r²SCAN gives a free-standing 2D crystal of HfO2 an EA of 2.84 eV.

HSE06 predicts that a free-standing 2D crystal of S2W has an EA of 3.80 eV.

LAK gives a free-standing 2D crystal of ordered Cd0.5Zn0.5F2 (uniaxial strain ε_xx = +1.2%, x ∥ shortest lattice vector) an EA of 4.49 eV.

r²SCAN+D3(BJ) predicts that a free-standing 2D crystal of BiSbTe3 (remark: doubtful) has an EA of 4.28 eV.

revPBE gives a free-standing 2D crystal of Br2Co (ε_xx = +2.4%, other strain components zero, x ∥ shortest lattice vector) an EA of 5.49 eV.

PBEsol gives a sheet of In3GaSe4 (+4% biaxial strain in its plane) an EA of 4.82 eV.

PBEsol gives a free-standing 2D crystal of Sc2SeTe2 (remark: doubtful) an EA of 4.79 eV.

r²SCAN gives a free-standing 2D crystal of ordered HfS1.5Se0.5 an EA of 5.02 eV.

HSE06@PBE gives a free-standing 2D crystal of In6SSe5 (in-plane ε_xx = ε_yy = +1.2%) (remark: doubtful) an EA of 4.24 eV.

HSE03 gives a free-standing 2D crystal of ordered GaSe0.5S0.5 (in-plane ε_xx = ε_yy = +1%) (remark: doubtful) an EA of 3.68 eV.

r²SCAN gives a sheet of Bi2Se2Te (+1.6% biaxial strain in its plane) an EA of 4.80 eV.

PBE predicts that a sheet of AsSbSTe2 (+1% biaxial strain in its plane) has an EA of 4.32 eV.

HSE06 predicts that a free-standing 2D crystal of BiCdSbTe4 (cell parameters taken from MnBiSbTe4) has an EA of 4.14 eV.

HSE06 predicts that a free-standing 2D crystal of O4SnSr3 (remark: doubtful) has an EA of 2.45 eV.

PBEsol predicts that a sheet of Y2Se3 (on the lattice of Bi2Se3) has an EA of 4.69 eV.

LAK gives a sheet of SiP (+1% biaxial strain in its plane) an EA of 3.86 eV.

r²SCAN+D3(BJ) predicts that a sheet of Zn2PBr (+1.5% uniaxial strain along a shortest lattice vector, other dimensions held) (remark: doubtful) has an EA of 3.72 eV.

HSE06@PBE gives a free-standing 2D crystal of BiGa2SbTe6 (remark: doubtful) an EA of 4.39 eV.

PBEsol gives a free-standing 2D crystal of ordered In0.5Ga0.5Se (uniaxial strain ε_xx = +1.6%, x ∥ shortest lattice vector) (remark: doubtful) an EA of 4.29 eV.

PBEsol gives a free-standing 2D crystal of GaIn2Sb3Se9 (remark: doubtful) an EA of 4.53 eV.

LDA predicts that a sheet of GeSe (-1% uniaxial strain in its plane, at right angles to a shortest lattice vector) has an EA of 3.64 eV.

PBEsol predicts that a free-standing 2D crystal of Se2Sn (cell parameters taken from SnS2) has an EA of 4.99 eV.

LDA gives a free-standing 2D crystal of ordered SnPbPI0.5Br0.5 (remark: doubtful) an EA of 4.59 eV.

PBE predicts that a sheet of ScBiSb2Te6 (remark: doubtful) has an EA of 3.96 eV.